Calculated properties

When Zr3PtC [Pnma] is calculated with r2SCAN+rVV10, the mass per unit volume is 8.97 g/cc, the energy above the convex hull of competing phases is 10 meV/atom, the E_coh per atom is 7.29 eV/atom and the D(E_F) is 0.29 per eV per atom.

When intermetallic TiPt2Cu [I4/mmm] is calculated with r²SCAN, the mass per unit volume is 14.63 g/cc, the energy above the convex hull of competing phases is -80 meV/atom, the E_coh per atom is 5.81 eV/atom and the D(E_F) is 0.43 per eV per atom.

We ran r²SCAN on Zn3TeS2 [Cc] and found that its mass per unit volume is 4.82 g/cc, its energy above the convex hull of competing phases is 42 meV/atom and its E_coh per atom is 2.90 eV/atom.

We ran r2SCAN+rVV10 on Cu2BeSiTe4 [I-4] and found that its mass per unit volume is 5.66 g/cc, its energy above the convex hull of competing phases is 7 meV/atom and its E_coh per atom is 3.55 eV/atom.

We ran r²SCAN on Ta2CN [P4/mmm] and found that its mass per unit volume is 14.83 g/cc, its energy above the convex hull of competing phases is 178 meV/atom, its E_coh per atom is 7.92 eV/atom and its D(E_F) is 0.36 per eV per atom.

We ran r²SCAN on La7InNb24O72 [P1] and found that its mass per unit volume is 5.12 g/cc, its energy above the convex hull of competing phases is 36 meV/atom and its E_coh per atom is 6.79 eV/atom.

We ran r2SCAN+rVV10 on Ti3N [R-3c] and found that its mass per unit volume is 4.79 g/cc, its energy above the convex hull of competing phases is 29 meV/atom, its E_coh per atom is 5.99 eV/atom and its D(E_F) is 0.74 per eV per atom.

We ran r2SCAN+rVV10 on Rh2NbGa [I4/mmm] and found that its mass per unit volume is 10.49 g/cc, its energy above the convex hull of competing phases is -32 meV/atom, its E_coh per atom is 6.05 eV/atom and its D(E_F) is 0.34 per eV per atom.

We ran r²SCAN on PtAsS [Pca2_1] and found that its mass per unit volume is 9.30 g/cc, its E_coh per atom is 4.28 eV/atom and its D(E_F) is 0.40 per eV per atom.

When Zr40Si10N19Cl [Cm] (non-spin-polarized) is calculated with r²SCAN, the mass per unit volume is 6.46 g/cc, the E_coh per atom is 6.62 eV/atom and the D(E_F) is 0.427 per eV per atom.

When zinc-blende MgTe is calculated with r2SCAN+rVV10, the mass per unit volume is 3.78 g/cc, the energy above the convex hull of competing phases is -492 meV/atom and the E_coh per atom is 3.19 eV/atom. In experiments on MgTe (phase not stated), the cohesive energy is 571 kJ/mol (heats of formation). In experiments on MgTe (wurtzite, P63mc), the density is 3.85 g/cm³.

We ran r2SCAN0 on the strontium lanthanum zirconium oxide Sr8LaZr7O24 [P-1] and found that its mass per unit volume is 5.49 g/cc and its energy above the convex hull of competing phases is 70 meV/atom.

We ran r²SCAN on intermetallic Fe7Pt6 [R-3m] and found that its mass per unit volume is 14.74 g/cc, its energy above the convex hull of competing phases is 129 meV/atom, its E_coh per atom is 5.33 eV/atom and its D(E_F) is 0.52 per eV per atom.

We ran r²SCAN on intermetallic Sc6Co5 [Immm] and found that its mass per unit volume is 5.13 g/cc, its energy above the convex hull of competing phases is 60 meV/atom, its E_coh per atom is 4.55 eV/atom and its D(E_F) is 0.38 per eV per atom.

When SrHo2Al2O7 [I4/mmm] is calculated with r²SCAN, the mass per unit volume is 7.36 g/cc and the energy above the convex hull of competing phases is 4 meV/atom.

When intermetallic PtAu [R-3m] is calculated with r²SCAN, the mass per unit volume is 19.96 g/cc, the energy above the convex hull of competing phases is 24 meV/atom, the E_coh per atom is 4.53 eV/atom and the D(E_F) is 0.47 per eV per atom.